DFT results

CoAl6Ge2(10-10) surface (P-62m) (17.2 Å film) was studied in SOGGA (remark: doubtful: it includes the strain energy of another functional's geometry), where its surface formation energy equals 1.02 J m⁻².
Within r²SCAN, InGa6P3As4 (P1) is found to have a cell parameter a of 3.978 Å, a cell length b of 6.901 Å and a c of 11.97 Å.
Within HISS, Pt5Al(100) surface (C2/m) (17.2 Å film) is found to have a density of states N(E) averaged over approximately E_F ± 0.2 eV of 0.514 states/eV per atom.
Within PBEsol, Hf2Au3 (P4/nmm) (remark: without LO-TO splitting) is found to have a highest-frequency Γ mode without LO–TO splitting of 167 cm⁻¹.
Within PBEsol, AuCu2(001) surface (I41/amd) (11.5 Å film) is found to have a theoretical band gap E_g of 0.00 eV.
Within PBEsol, a (010)-oriented film of Ag2AlF5 (about 14 Å thick (on the ordered crystal's own axes)) is found to have a cell parameter a of 3.697 Å, a cell length b of 9.898 Å, a ⟨d_NN⟩ of 1.937 Å and a vertical distance between the top and bottom atoms of 13.47 Å.
Zr2B(11-20) surface (R3m) (7.9 Å film) was studied in PBEsol (remark: doubtful: the cells may differ in a second way, such as a distortion that only some of them made, so their differences needn't come from the stated change), where its surface formation energy equals 2.23 J m⁻².
Within HSE06, a Ru-for-Zr substitution in lakargiite (calcium zirconate) (1 in 8) is found to have a theoretical maximum bandgap in the neighbourhood of the Fermi energy of 2.181 eV, a theoretical ε(lowest unoccupied) − ε(highest occupied) of 2.181 eV, a total magnetic moment per cell of 2 Bohr magnetons and a maximum site-projected spin moment of 1.323 Bohr magnetons.
A Nb-for-Ta substitution in TaWMoCo9 (R3m) (1 in 4) was studied in r²SCAN, where its ΔE_sub equals 0.25 eV.
Within LDA, the (110) surface of HfMoSi4 (P4/mmm) (4.5 Å film) is found to have a work function Φ of 4.64 eV.
Within r²SCAN, the neutral Pd vacancy (site 1 of 4) in Mn2Pd9Al (P4/mmm) (48-atom cell, from the pure elements) is found to have a formation enthalpy of 1.14 eV.
Within PBEsol, Rb2RuI6(111) surface (Fm-3m) (19.1 Å film) is found to have a maximum site-projected spin moment of 1.270 Bohr magnetons.